r2SCAN+rVV10 gives a free-standing (111) film of 5 cation layers cut from monoclinic (P21/c) Hf0.5Zr0.5O2 (Hf and Zr in alternate planes, with 3 HCl taken up on each face per 49 Å² cell) (remark: not checked against measurements; sensitive to the arrangement of H) a magnitude of the difference between its faces' vacuum levels of 0.01 eV and a change in ionisation energy from the bare film (from the bulk band edge, mean of both faces) of 1.77 eV.

LDA on r2SCAN+rVV10 geometries gives a Pbcn GeO2 (100) slab model (α-PbO2 prototype, 6 cation layers, no substrate) (indexed with a = 4.3 Å, b = 5.3 Å, c = 4.8 Å, coverage of 1 H2O per 25 Å² on each surface) (remark: not checked against measurements; sensitive to the arrangement of H) a magnitude of the difference between its faces' vacuum levels of 0.00 eV.

r2SCAN on r2SCAN+rVV10 geometries predicts that a free-standing (210) slab of antipolar orthorhombic (Pbca) ZrO2 with 8 cation layers (indexed with a = 10.1 Å, b = 5.3 Å, c = 5.1 Å, coverage of 3 H2O per 74 Å² on each surface) (remark: not checked against measurements; sensitive to the arrangement of H) has a magnitude of the difference between its faces' vacuum levels of 0.01 eV.